Simulation summary

NiZnAl₂ (P4/mmm, No. 123) by DFT (r2SCAN) -> magnetic moment 0.00 μB per atom
TlGaSe (P3̄m1, No. 164) by DFT (r2SCAN) -> magnetic moment 0.00 μB per atom
potassium hydride (KH) (Pm3̄m, No. 221) by HSE06+D3 -> magnetic moment 0.00 μB per atom
ZrBeSi (P-6m2) by r2SCAN+rVV10 -> magnetic moment 0.00 μB per atom
MgTeO₄ (I4₁md, No. 109) by DFT (r2SCAN) -> magnetic moment 0.00 μB per atom
Li₂ZnMo₂N₄ (R3̄m, No. 166) by DFT (r2SCAN) -> magnetic moment 0.00 μB per atom
SrPb(CO₃)₂ (R3m, No. 160) by DFT (r2SCAN) -> magnetic moment 0.00 μB per atom
CuSi₂P₂ (I4₁/amd, No. 141) by DFT (r2SCAN) -> magnetic moment 0.00 μB per atom
Zr₂Sn (P6₃/mmc, No. 194) by DFT (r2SCAN) -> magnetic moment 0.00 μB per atom
LiYTe₂ (P3̄m1, No. 164) by DFT (r2SCAN) -> magnetic moment 0.00 μB per atom
LuAc₂CoO₆ (R3̄, No. 148) by r2SCAN+U -> magnetic moment 0.00 μB per atom
MgCuAl (Cmcm) by DFT (r2SCAN) -> magnetic moment 0.00 μB per atom